Calculated properties

| compound | space group | system | method | maximum distance from P to its first-shell neighbors [Å] | average strain perpendicular to the loading direction [%] |
|---|---|---|---|---|---|
| MnP-type PW | Pnma | -2% uniaxial strain along [100] | r²SCAN | 2.755 | 0.564 |